TiSiC2 (P3m1), neutral C vacancy defect (Vac_C) (next to 3 Si and 1 Ti), -1.5% biaxial epitaxial strain on (0001) (ordered-phase indexing), 32-atom simulation cell by PBE0 (remark: doubtful) -> total magnetic moment per cell 0.500 μB, maximum local spin moment 0.089 μB
Sc2VN3 (P-3m1), (10-10) surface, 10.7 Å film by PBE -> density of states N(E) averaged over approximately E_F ± 0.2 eV 0.417 states/eV per atom
ordered TiMo0.5W0.5H (Cm), neutral antisite W on the Mo sublattice (W_Mo), 24-atom supercell, referenced to the pure elements by r²SCAN (remark: doubtful: it includes the strain energy of another functional's geometry) -> formation energy E_f 0.1 eV
PtSn3Se8 (C2/m) by rev-vdW-DF2 -> formation energy from the elements -0.4 eV/atom
BiSbSeTe2 (P2/m), 2D slab, 1 ML by PBE+D3(BJ) -> VBM depth below vacuum 5.1 eV
MoTi (001) (P21/m), 20.2-Å-thick slab by PET-MAD-S 1.6 (machine-learned potential) -> surface energy 2.7 J m-2
LuYB4C4 (P4/m), neutral antisite Y on the Lu sublattice (Y_Lu), 40-atom supercell, referenced to the pure elements by PBEsol -> formation energy E_f -0.3 eV
Sn2GeSe6, neutral Sn vacancy defect (Vac_Sn) in a sheet, 27 atoms per supercell by HSEsol (remark: doubtful) -> VBM depth below vacuum 6.0 eV